ordered In0.5Ga0.5P (space group P-4m2, no. 115), Si-for-Ga substitution (Si_Ga) (site 3 of 3), 1 of 8 replaced; r2SCAN meta-GGA; lattice constant a: 4.024 Å; lattice constant c: 22.53 Å; mean distance from the doped site to its 4 nearest neighbours: 2.299 Å; change in volume per atom: -0.475 %
BiBr (space group P-1, no. 2), Pb-for-Bi substitution (Pb_Bi) (site 1 of 4), 1 of 16 replaced; r²SCAN+D3(BJ); lattice constant a: 4.269 Å; lattice constant b: 7.040 Å; lattice constant c: 19.55 Å; mean distance from the doped site to its 5 nearest neighbours: 3.053 Å; change in volume per atom: -0.353 %
WPt2 (space group Immm), In substituting for Pt, 25% In; r2SCAN meta-GGA; lattice constant a: 2.747 Å; lattice constant b: 4.099 Å; lattice constant c: 8.520 Å; mean distance from the doped site to its 12 nearest neighbours: 2.844 Å; change in volume per atom: 5.396 %
SnGe5 (space group P1, no. 1), Bi-for-Sn substitution (Bi_Sn) (site 2 of 2), 1 of 6 replaced; r2SCAN meta-GGA; lattice constant a: 4.135 Å; lattice constant b: 8.296 Å; lattice constant c: 9.258 Å; mean distance from the doped site to its 4 nearest neighbours: 2.738 Å; change in volume per atom: 1.445 %
Sc2Pd2Pb (space group P4/mbm, no. 127), Al-for-Pb substitution (Al_Pb), 1 of 6 replaced; r2SCAN meta-GGA; lattice constant a: 7.595 Å; lattice constant c: 3.340 Å; mean distance from the doped site to its 14 nearest neighbours: 3.133 Å; change in volume per atom: -1.235 %
Au4AgCu2 (space group Pbam, no. 55); r2SCAN meta-GGA; lattice constant a: 5.351 Å; lattice constant b: 10.29 Å; lattice constant c: 4.223 Å
Ta2Te3, Se-for-Te substitution (Se_Te) (site 1 of 3) in a sheet, 1 of 18 replaced; r2SCAN meta-GGA; lattice constant a: 3.565 Å; lattice constant b: 10.30 Å; height between the outermost atoms: 4.166 Å; mean distance from the doped site to its 4 nearest neighbours: 2.700 Å; change in area per atom: -0.550 %
Ta3Ni4 (space group I4/mmm, no. 139); r2SCAN meta-GGA; lattice constant a: 3.143 Å; lattice constant c: 19.38 Å; density: 13.49 g/cm³; mean distance to the nearest neighbour: 2.574 Å; shortest distance between two atoms: 2.574 Å